DFT results

Compound, Space group, Case, measured, Method, Remark, Result
rutile-type RhO2, -, -, -, PBE, -, volume 11 A^3/atom
Ta2HfC3, "I4/mmm, #139", -, -, MACE-MPA-0 (machine-learned potential), -, arithmetic mean of the Voigt and Reuss shear moduli 231.0 GPa; Hill Young's modulus EH 566.0 GPa; single-crystal elastic constant C11 645.6 GPa; single-crystal elastic constant C12 230.8 GPa; single-crystal elastic constant C13 155.7 GPa; single-crystal elastic constant C33 714.0 GPa
Ca2OS, "P-4m2, #115", -, -, rev-vdW-DF2, -, lowest optical phonon frequency at Γ (imaginary shown as negative) -203.2 cm-1
MoWO6, -, "2D slab, +0.75% biaxial strain in its plane", -, PBEsol, -, mean NN distance 1.780 Å; thickness d from the bottommost to the topmost atom 6.281 Å; shortest W–X distance (X in the first shell) 1.697 Å; longest W–neighbour distance in the first coordination sphere 2.029 Å
InLuSi2O7, "C2, #5", -, -, MACE-MPA-0+D3(BJ) (machine-learned potential), -, lowest optical phonon frequency at Γ (imaginary shown as negative) 98.82 cm-1
L11 CuNi, "R-3m, #166", -, -, LDA, -, average band velocity magnitude at EF 3.692 10⁵ m/s
TiInF4, "P-43m, #215", -, -, PBEsol, -, E_f -2.5 eV atom⁻¹
MnTe, "Cmc2_1, #36", -0.75% uniaxial strain along [010], "MnTe (hexagonal, P63/mmc): hole mass 0.35 m_e (single crystal, 2.5e+17 carriers per cm³, 100 K, p-type, from thermopower and resistivity); unstrained MnTe (NiAs type, P63/mmc): ordered moment 5 μB (for Mn)", PBEsol, -, hole effective mass mh* harmonically averaged over directions 0.721 m₀; maximum local spin moment 4.027 Bohr magnetons
B6P, "R-3m, #166", +0.5% uniaxial strain along [0001], -, PET-OMAD-S+D3(BJ) (machine-learned potential), -, volume 9 A^3/atom
HfGeO4, "Pnc2, #30", -, -, SevenNet-0 (machine-learned potential), -, E_f -2.6 eV atom⁻¹
GeSnO2, "Pma2, #28", -, -, r2SCAN, doubtful: it includes the strain energy of another functional's geometry, E_f -1.2 eV atom⁻¹
Zn5SSe3Te, "Imm2, #44", -1.5% biaxial strain in the (001) plane, -, PET-OMAD-S (machine-learned potential), -, volume 22 A^3/atom
Cd2PbGeAs4, I-4, -, -, PET-OMat-S (machine-learned potential), -, arithmetic mean of the Voigt and Reuss shear moduli 19.48 GPa; Hill Young's modulus EH 51.03 GPa; single-crystal elastic constant C11 60.35 GPa; single-crystal elastic constant C12 36.54 GPa; single-crystal elastic constant C13 36.92 GPa; single-crystal elastic constant C33 61.04 GPa
Al2CuRu, "Cmme, #67", +1.2% uniaxial strain along [100], -, r2SCAN, -, longest Cu–neighbour distance in the first coordination sphere 2.884 Å; average lateral strain -0.256 %
Cd2SSe, P3m1, -, -, PBEsol+U, -, volume 26 A^3/atom
WTi, "Cmmm, #65", -, -, PBE, without LO-TO splitting, maximum zone-center phonon frequency (no LO-TO splitting) 230 cm-1
InSc4BAs6, "P3m1, #156", -, -, PET-OMat-S (machine-learned potential), without LO-TO splitting, maximum zone-center phonon frequency (no LO-TO splitting) 534 cm-1
Ga2AlN3, "P3m1, #156", -, -, LDA, -, volume 11 A^3/atom
AlIn3N4, "Cm, #8", -, -, TPSS, doubtful: the gap is so narrow that the bands may be inverted, electron band mass 0.05 m₀
HfLa2N2O2, "P-6m2, #187", -, -, MACE-MPA-0 (machine-learned potential), -, single-crystal elastic constant C11 201.8 GPa; single-crystal elastic constant C12 158.5 GPa; single-crystal elastic constant C13 67.74 GPa; single-crystal elastic constant C33 277.3 GPa; single-crystal elastic constant C44 -314.9 GPa
Zr2SrBaO6, "Cmcm, #63", -, -, MACE-MPA-0 (machine-learned potential), -, E_f -3.4 eV atom⁻¹
AlCu2Zr, "Fm-3m, #225", on the lattice of ZrCu2Cd, -, PBE, -, single-crystal elastic constant C44 46.62 GPa; isotropic Poisson ratio (VRH) 0.327; longitudinal sound velocity vl (polycrystalline) 4.706 km/s; transverse sound velocity vt of the polycrystalline aggregate 2.388 km/s; Debye characteristic temperature from elastic data 313.0 K
WO3, Pm-3m, -, -, r2SCAN, doubtful, relative energy E_rel (reference: P21/c structure) 44.88 meV atom⁻¹
Mo2WZrN4, "P-3m1, #164", -1.2% biaxial strain in the (0001) plane, -, PET-OMat-S (machine-learned potential), -, volume 10 A^3/atom
ZnI2O6, "P2_1, #4", "+1.5% biaxial strain in the (001) plane, other dimensions held", -, PBEsol, -, energy relative to the unstrained structure 1.179 meV atom⁻¹; average of the two in-plane principal stresses (tension taken as positive) 1.231 GPa
Ge2Sc2S2Te3, Cm, -, -, HSE06, -, calculated minimum direct band gap 1.310 eV
BiCsO3, "Pm-3m, #221", "-2.4% uniaxial strain along [001], other dimensions held", -, LDA, -, energy relative to the unstrained structure 6.718 meV atom⁻¹; uniaxial stress (tension positive) -5.570 GPa
RbCs2I3, "I4/mmm, #139", -, -, PBE, -, lowest optical phonon frequency at Γ (imaginary shown as negative) 18.22 cm-1; direction-averaged optical dielectric constant 2.701
Ca2Zn3O5, Immm, -, -, CHGNet 0.3.0 (machine-learned potential), -, volume 12 A^3/atom
PdYSb, "F-43m, #216", on the lattice of YNiSb, -, r2SCAN, -, arithmetic mean of the Voigt and Reuss shear moduli 63.67 GPa; Hill Young's modulus EH 168.2 GPa; single-crystal elastic constant C11 240.4 GPa; single-crystal elastic constant C12 115.2 GPa; single-crystal elastic constant C44 64.37 GPa
MgIr2Al, Fm-3m, -, -, PBEsol, -, volume 14 A^3/atom
Ga3InS4, "P3m1, #156", on the lattice of InGa3Se4, -, rev-vdW-DF2, -, electron band mass 0.15 m₀